Simulation summary

Neutral Li in an interstitial position in Cd<sub>2</sub>Zn<sub>4</sub>S<sub>5</sub>Se in #8 (vs. pure elements, 36 atoms/cell) was studied in rMS-RPBEl (remark: doubtful: it includes the strain energy of another functional's geometry), where its defect formation energy equals 0.21 eV.
Mn<sub>2</sub>Pd<sub>3</sub>Au<sub>6</sub> in #12 was studied in PET-OMat-S (machine-learned potential), where its bulk modulus B<sub>0</sub> equals 132 GPa.
Within r2SCAN, intermetallic WMoRhAl5 in P4/mmm is found to have a DOS within ~0.4 eV of E<sub>F</sub> of 0.592 states/eV per atom.
Within r2SCAN, Pd<sub>2</sub>CuAl in #139 is found to have a DOS within ~0.2 eV of E<sub>F</sub> of 0.232 states/eV per atom and a ⟨v<sub>F</sub>⟩ of 10.32 10⁵ m/s.